Simulation summary

Crystal; Symmetry; Theory; Result
LaTh3Bi4; Cmmm; r2SCAN+rVV10; "⟨V_Bader⟩(La) 24.8 Å^3; ⟨V_Bader⟩(Th) 26.9 Å^3; ⟨V_Bader⟩(Bi) 42.1 Å^3"
RbCuFeP₂O₈; P2₁/c; r2SCAN+U; "⟨V_Bader⟩(Rb) 24.5 Å^3; ⟨V_Bader⟩(Cu) 10.4 Å^3; ⟨V_Bader⟩(Fe) 7.7 Å^3; ⟨V_Bader⟩(P) 2.8 Å^3; ⟨V_Bader⟩(O) 14.8 Å^3"
Pd₂Rh₃Ca₈; Cmmm; DFT (r2SCAN); "⟨V_Bader⟩(Ca) 16.1 Å^3; ⟨V_Bader⟩(Rh) 38.0 Å^3; ⟨V_Bader⟩(Pd) 45.7 Å^3"
NiCr₃As₄; P2/m; DFT (r2SCAN); "⟨V_Bader⟩(Cr) 11.0 Å^3; ⟨V_Bader⟩(Ni) 11.5 Å^3; ⟨V_Bader⟩(As) 21.3 Å^3"
C₆H₁₂PON₃; R3m; r2SCAN+rVV10; "⟨V_Bader⟩(C) 8.1 Å^3; ⟨V_Bader⟩(H) 5.8 Å^3; ⟨V_Bader⟩(P) 5.5 Å^3; ⟨V_Bader⟩(O) 20.7 Å^3; ⟨V_Bader⟩(N) 10.6 Å^3"
AlNi₉Y₂; Cmmm; DFT (r2SCAN); "⟨V_Bader⟩(Y) 14.2 Å^3; ⟨V_Bader⟩(Ni) 14.1 Å^3; ⟨V_Bader⟩(Al) 7.0 Å^3"
KGe₃As₃; Pnma; r2SCAN+rVV10; "⟨V_Bader⟩(K) 22.6 Å^3; ⟨V_Bader⟩(Ge) 21.0 Å^3; ⟨V_Bader⟩(As) 30.6 Å^3"
LaSbO; C2/m; DFT (r2SCAN); "⟨V_Bader⟩(La) 21.1 Å^3; ⟨V_Bader⟩(Sb) 35.4 Å^3; ⟨V_Bader⟩(O) 14.9 Å^3"
TiHfCuS₄; Imma; DFT (r2SCAN); "⟨V_Bader⟩(Cu) 13.7 Å^3; ⟨V_Bader⟩(Hf) 12.2 Å^3; ⟨V_Bader⟩(Ti) 9.6 Å^3; ⟨V_Bader⟩(S) 24.2 Å^3"
W2MoMn3B4; Amm2; DFT (r2SCAN); "⟨V_Bader⟩(W) 13.1 Å^3; ⟨V_Bader⟩(Mo) 12.5 Å^3; ⟨V_Bader⟩(Mn) 9.7 Å^3; ⟨V_Bader⟩(B) 8.7 Å^3"
δ-erbium sesquisulfide; -; DFT (r2SCAN); "⟨V_Bader⟩(Er) 14.9 Å^3; ⟨V_Bader⟩(S) 28.5 Å^3"
CaCu5-type Fe₅Gd; -; DFT (r2SCAN); "⟨V_Bader⟩(Gd) 17.2 Å^3; ⟨V_Bader⟩(Fe) 14.7 Å^3"